Computed values

Compound & Space group & Functional & Remark & Direct absorption edge (α = 1 μm⁻¹) [eV] & Computed E_onset − E_g [eV] & Direct absorption edge (α = 10 μm⁻¹) [eV] & Direct absorption coefficient at 589 nm [per μm] & η_max of an ideal 0.5 μm thick solar cell (direct transitions only) [%] \\
\hline
orthorhombic PrLuO3 & Pnma & r²SCAN shifted to the HSE06 gap & 4f levels left out & 6.27 & 0.10 & 6.53 & 0.00 & 0.0 \\
CsInHfF6 & P312 & r²SCAN shifted to the HSE06 gap & - & 5.08 & 0.22 & 5.08 & 0.00 & 0.0 \\
Li2O2 & Immm & r²SCAN shifted to the HSE06 gap & - & 4.64 & 0.55 & 9.31 & 0.00 & 0.0 \\
orthorhombic Y3InO6 & Cmc2_1 & r²SCAN shifted to the HSE06 gap & - & 4.19 & 0.14 & 4.76 & 0.00 & 0.0 \\